compound	case	theory	remark	result
heavily Cl-doped In2O3 (Ia-3) with 1.04% substitution on the O sublattice (4.8×10²⁰ cm⁻³)	neutral dopants in a periodic supercell, undoped r2SCAN lattice parameters, without SOC	TASK on r²SCAN geometries	not checked against measurements	theoretical host bandgap before doping 2.666 eV
BP (F-43m) at 6.25% Te occupancy of the P site (2.7×10²¹ Te atoms per cm³)	neutral dopants in a periodic supercell, undoped r2SCAN lattice parameters, without SOC	TASK on r²SCAN geometries	not checked against measurements	theoretical host bandgap before doping 1.479 eV
Ti-substituted 2H-WSe2 (P63/mmc, 12.5% of the W sublattice, 2.0×10²¹ dopants/cm³)	bulk layered compound, periodic impurities in the neutral charge state, lattice vectors from r2SCAN+rVV10 before doping, SOC off	HSE06 on r²SCAN+rVV10 geometries	not checked against measurements	theoretical host bandgap before doping 1.496 eV; theoretical minimum filled-to-empty band gap E_gap of the doped material across the Brillouin-zone sampling points 0.338 eV
W-doped anatase TiO2 (I41/amd) with 6.25% of the Ti sites substituted (1.8×10²¹ cm⁻³)	neutral dopants in a periodic supercell, undoped r2SCAN lattice parameters, without SOC	TASK on r²SCAN geometries	not checked against measurements	theoretical host bandgap before doping 2.994 eV
Cd-doped Si3Ge (P-4m2, 6.25% of Ge sites substituted, 7.5×10²⁰ cm⁻³)	non-SOC calculation, ordered alloy host at its undoped r2SCAN lattice constants, periodic neutral impurity array	HSE06 on r²SCAN geometries	not checked against measurements	theoretical host bandgap before doping 0.908 eV
α-Ga2O3 (R-3c) with Zr on 6.25% of the Ga sites (2.6×10²¹ cm⁻³)	periodic array of neutral dopants, at the undoped r2SCAN lattice, no spin-orbit coupling	HSE06 on r²SCAN geometries	not checked against measurements	theoretical host bandgap before doping 4.616 eV
InAs (F-43m) with Cl on 6.25% of the As sites (1.1×10²¹ cm⁻³)	periodic array of neutral dopants, at the undoped r2SCAN+rVV10 lattice, site symmetry mm2, no spin-orbit coupling	HSE06 on r²SCAN geometries	not checked against measurements	theoretical host bandgap before doping 0.377 eV
Zn2SnO4 (P4122) with Ge on 12.5% of the Zn sites (3.1×10²¹ cm⁻³)	periodic array of neutral dopants, site beside 4 O, at the undoped r2SCAN lattice, site symmetry 2, no spin-orbit coupling	HSE06 on r²SCAN geometries	not checked against measurements	theoretical host bandgap before doping 3.228 eV
Ge-doped InAlP2 (P-4m2, 6.25% of In sites substituted, 6.8×10²⁰ cm⁻³)	non-SOC calculation, ordered alloy host at its undoped r2SCAN lattice constants, periodic neutral impurity array	TASK on r²SCAN geometries	not checked against measurements; the band edge that is followed isn't the host's outermost in this method	theoretical host bandgap before doping 2.574 eV